Calculated properties

At the rev-vdW-DF2//r2SCAN+rVV10 level, the removal of one surface atom as SiBr4(g) on partially Br-substituted Si(110):H (one H per top Si atom, 9.6 H nm⁻² exchanged for Br) (1.25 nm² cell) (remark: not checked against measurements; a rebuilt layer, which a real surface needn't reach; an upper bound) shows an energy of removal at the most favourable site found, using surface ligands where any are needed of 3.92 eV. At the HSE06//r2SCAN+rVV10 level, the removal of one surface atom as SiH(g) on O-modified H:Si0.5Ge0.5(100)-(2×1) (0.8 O adsorbed per nm², initially one H per dimer atom) (1.23 nm² cell) (remark: not checked against measurements; a rebuilt layer, which a real surface needn't reach; an upper bound; one random arrangement of the alloy) shows an energy of removal at the most favourable site found, using surface ligands where any are needed of 5.45 eV. According to RPBE//r2SCAN+rVV10, the removal of one surface atom as AlH3(g) on initially bare Al(111), after adsorbing 21.8 H per nm² (0.83 nm² cell) (remark: not checked against measurements; a rebuilt layer, which a real surface needn't reach; an upper bound) has an energy of removal at the most favourable site found, using surface ligands where any are needed of 1.41 eV.